{"compound": "Al3Ga5Te4Se2S2", "system": "sheet", "method": "PBE+D3", "remark": "doubtful: it includes the strain energy of another functional's geometry", "mixing energy relative to isostructural Ga₄Te₂SeS and Al₄Te₂SeS sheets [meV/atom]": -9.254}
{"compound": "Al2Ga2Te2SeS", "system": "sheet", "method": "HSE06+D3(BJ)", "remark": "doubtful: it includes the strain energy of another functional's geometry", "mixing energy relative to isostructural Ga₄Te₂SeS and Al₄Te₂SeS sheets [meV/atom]": -12.85}
{"compound": "Al3GaTe2SeS", "system": "sheet", "method": "PBE+D3", "remark": "doubtful: it includes the strain energy of another functional's geometry", "mixing energy relative to isostructural Ga₄Te₂SeS and Al₄Te₂SeS sheets [meV/atom]": -12.39}